r2SCAN+rVV10 predicts that L10 PdPt has an elastic shear modulus of 65 GPa and a Young's modulus E of 177 GPa.
r2SCAN predicts that orthorhombic perovskite TbScO₃ has a D_calc of 6.79 g/cm^3 and an energy above the lowest-energy combination of other phases of 4 meV atom⁻¹.
r2SCAN predicts that trigonal hafnium zirconium nitride HfZrN (#156) has a D_calc of 9.85 g/cm^3, an energy above the lowest-energy combination of other phases of 20 meV atom⁻¹, a cohesive energy of 6.96 eV atom⁻¹ and a N(EF) of 0.82 per eV per atom.
HSE06 with spin-orbit coupling gives Sr3AlSbO7 (I4mm) a CBM spin splitting (HSE06) of 0.000 meV, a HSE06 band-gap energy (SOC included) of 3.13 eV, a valence-band-edge spin splitting calculated with HSE06 of 0.000 meV, a direct–fundamental bandgap difference ΔEg in HSE06 with SOC of 0.58 eV and a HSE06 VBM valley splitting of 0.000 meV.